Simulation summary

clean (111) facet of Cu, reaction Ru(EtCp)2 → C14H17Ru* + H* (by C-H scission; Ru(EtCp)2 = bis(ethylcyclopentadienyl)ruthenium) at a full inhibitor layer of ethanol (bound by EtOH → C2H5O* + ½ H2; 4.7 per nm²), less one molecule per cell,, A = 1.48 nm² per cell
functional: r2SCAN+rVV10
remark: an unconfirmed saddle; the inhibitors move aside, over an unknown barrier
Bader charge of the reacting Cu atom at the transition state: 0.20 e
Bader charge of the reacting C atom at the transition state: -0.28 e
Bader charge of the reacting H atom at the transition state: -0.07 e